DFT results

MgSc2GeO6 in P-3m1, trigonal, under biaxial strain of +0.8% in the (0001) plane by r2SCAN → volume 11.9 Å3/atom